Cu6FeGeS8 [F-43m] by DFT-r2SCAN => net magnetic moment 0.15 μB/atom
orthorhombic ordered Sr3Si0.5Ge0.5O [Imm2] by HSE06@PBE => calculated band gap 0.73 eV
BiSbTe3, free-standing 2D crystal by DFT-HSE06 (remark: doubtful) => ionization energy 5.35 eV
tetragonal Al3PAs2 [I-4m2] by DFT-PBE => static dielectric constant 11.2